Computed values

Within r2SCAN, CaDyTe2 [#123] is found to have a ratio of the second-largest to the largest principal plasma energy of 1, a fraction of incident solar radiation absorbed by a flat surface of 61 %, a light transmittance τv of a layer of thickness 10 nm under daylight illumination of 89 %, a plasmonic quality factor −ε1/ε2 at 633 nm of 0.00, a reflectivity R(λ = 633 nm) of 7 % and an absolute reflectance anisotropy between polarizations at 633 nm of 0 points.

LaAl3Si4 [#115] was studied in r2SCAN, where its ratio of the second-largest to the largest principal plasma energy equals 1, its fraction of incident solar radiation absorbed by a flat surface equals 27 %, its light transmittance τv of a layer of thickness 10 nm under daylight illumination equals 15 %, its plasmonic quality factor −ε1/ε2 at 300 nm equals 0.99, its reflectivity R(λ = 300 nm) equals 68 % and its absolute reflectance anisotropy between polarizations at 300 nm equals 1 points.